ωB97M-V/SMD//B3LYP-D4 with no outer waters run on aqueous [TiF2(H2O)4]⁺, octahedral, doublet finished: bond order between titanium and fluorine from Wiberg analysis = 0.67, lowest Ti–O(H2O) WBI = 0.29, greatest Ti–O_w Wiberg index among the water ligands = 0.34